First-principles data

formula & space group & method & mass per unit volume [g cm⁻³] & formation energy with respect to competing phases [meV atom⁻¹] & cohesion energy [eV/atom] & DOS at EF [per eV per atom] \\
\hline
Hf3B & P-6m2 & r²SCAN & 12.89 & 4 & 6.72 & 0.42 \\